Calculated properties

Q: What does r2SCAN+rVV10 with HSE06 band edges give for CuZn(110)/LiCl(001) (rock salt structure)?
A: The n-type Schottky barrier is 4.34 eV.

Q: What does HSE give for interfacial Zr_Ni in NiSi2(110)/Si(110) (2D concentration of 1.59×10¹⁴ atoms per cm²) (remark: another sort of site lies lower; an idealized interface; the same calculation in r2SCAN failed its lab check)?
A: The n-type Schottky barrier height is 0.26 eV and the Schottky barrier height to p-type material, φBp is 0.89 eV.

Q: What does r2SCAN with HSE06 band edges give for TiRe on ZnTe(110) (remark: this method failed its lab check)?
A: The n-type Schottky barrier is 0.95 eV and the p-type Schottky barrier is 1.01 eV.

Q: What does r2SCAN with hybrid band edges give for the a-Ba0.7Hf0.3O0.79N0.34–4H-SiC interface (remark: a learned potential made the glass; this method failed a lab check: barrier for electrons)?
A: The conduction band offset (CBO, Ba0.7Hf0.3O0.79N0.34 relative to 4H-SiC) is -0.431 eV.

Q: What does r2SCAN+rVV10 with HSE06 band edges give for Mo(110) on Sr-ended SrZrO3(010) (orthorhombic perovskite structure)?
A: The n-type Schottky barrier is 1.16 eV.

Task: estimate the r2SCAN with HSE06 band edges result for VCoSi on O-terminated diamond(001) (remark: this method failed its lab check).
Answer: n-type Schottky barrier 3.71 eV and p-type Schottky barrier 1.59 eV

Q: What does r2SCAN+rVV10 with HSE06 band edges give for the NiSi2(110)–1L ZrS2 interface (remark: this method failed a lab check: a barrier's change between two contacts, against spectra)?
A: The n-type Schottky barrier is 0.336 eV and the p-type Schottky barrier is 1.65 eV.

Q: What does r2SCAN+rVV10 with HSE06 band edges give for Cu(111)/BP(110) (zinc blende structure)?
A: The n-type Schottky barrier is 1.31 eV.

Q: What does r2SCAN+rVV10 with HSE06 band edges give for I41/amd MoB(001) on Fd-3m C(100) (remark: this method failed a lab check: a barrier's change between two metals on one substrate)?
A: The n-type Schottky barrier is 3.92 eV and the p-type Schottky barrier is 1.39 eV.

Q: What does r2SCAN+rVV10 with HSE06 band edges give for Al(001)/MgSiN2(100) (β-NaFeO2 structure)?
A: The n-type Schottky barrier is 2.59 eV.

Task: estimate the r2SCAN with HSE06 band edges result for TiAl on F-terminated diamond(111) (remark: this method failed its lab check).
Answer: n-type Schottky barrier 0.74 eV and p-type Schottky barrier 4.56 eV

Q: What does r2SCAN with HSE06 band edges give for the VNi3–β-Ga2O3(100) interface (remark: this method failed its lab check)?
A: The n-type Schottky barrier is 0.31 eV and the p-type Schottky barrier is 3.87 eV.